Computed values

Q: What does harmonic phonons in HSE06 (as a correction to r2SCAN's) give for ordered BeSe0.5S0.5 [P-4m2]?
A: The first moment of the normalized HSE06 phonon DOS is 370 cm⁻¹, the E_ZPE from HSE06 phonons is 68.8 meV/atom, the lowest phonon frequency at zone-boundary wavevectors that double the primitive cell (HSE06, imaginary taken as negative) is 108.1 cm⁻¹ and the maximum phonon frequency (HSE06) is 655 cm⁻¹.

Q: What does Boltzmann equation in r2SCAN give for ZrSnO4 [Cmmm]?
A: The wave-like tunneling fraction of the lattice thermal conductivity at room temperature from the Boltzmann transport equation with r2SCAN is 1.00 %, the ratio of κ_L in the most conductive direction to that in the least conductive at room temperature (Boltzmann transport, r²SCAN) is 1.62, the lowest directional κ_L at room temperature (r2SCAN, phonon BTE) is 24.23 W/mK, the mean fractional phonon linewidth ⟨Γ/ω⟩ at room temperature from r²SCAN is 1.3 % and the BTE-calculated mean phonon thermal conductivity κ_ph at room temperature using the r²SCAN functional is 29.77 W/mK.